Compound	Space group	System	Functional	Remark	Result
hexagonal CuSe	-	ε_[0001] = +2.4%, uniaxial	DFT-PBEsol	-	N(E) within ~0.4 eV of E_F 0.323 states/eV per atom; E(ε) − E(0) 4.279 meV atom⁻¹; uniaxial tensile stress (negative in compression) 2.941 GPa
tetragonal Rb2AgBiCl6	P4/mmm	-	PET-MAD-S 1.6 (machine-learned potential)	-	bulk modulus B 24 GPa
rhombohedral WIr3O8	R-3	-	LAK	doubtful: it includes the strain energy of another functional's geometry	formation enthalpy -1.28 eV/atom
monoclinic Ga4Al4N7P	Cm	(010) in-plane biaxial strain of +2.4%	MACE-MPA-0+D3(BJ) (machine-learned potential)	-	E(ε) − E(0) 12.93 meV atom⁻¹; average in-plane stress (σ_xx + σ_yy)/2 (tensile > 0) 7.066 GPa